Computed values

| Crystal | Symmetry | System | Method | net spin moment [Bohr magnetons per atom] |
|---|---|---|---|---|
| Co3TlInO8 | Cm | - | PBEsol | 0.07 |
| MnCoGe (10-10) | P63/mmc | slab thickness = 3.5 Å | LDA | 1.30 |
| wüstite (iron monoxide) | - | - | AM05 | 2.00 |
| CrSb3S8 | R-3m | sheet, 1 ML | r2SCAN | 0.15 |